DFT results

SrMn2Ge2 (Fmmm) was studied in PBEsol+SOC, where its calculated band gap equals 0.00 eV. Within r2SCAN meta-GGA, a (11-20) slab of rhombohedral CaLa$_{2}$P (R-3m) (6.0 Å thin film) is found to have a mean distance to the nearest neighbour of 3.045 Å, a distance between the film's outermost nuclei of 4.226 Å and a shortest distance between two atoms of 2.791 Å. Within TASK, the Mg$_{\mathrm{Au}}$ defect in tetragonal KAuSe$_{2}$ (P4/mbm) (12.5% Mg doping) is found to have a calculated widest gap near the Fermi level of 1.273 eV and a calculated gap between filled and empty levels of 0.000 eV. The As$_{\mathrm{S}}$ defect in monoclinic CdHg$_{2}$SSe$_{2}$ (Cm) (1 in every 6 substituted) was studied in r2SCAN meta-GGA (remark: doubtful), where its net spin moment of the cell equals 0.499 μB and its largest spin moment on one atom equals 0.105 μB.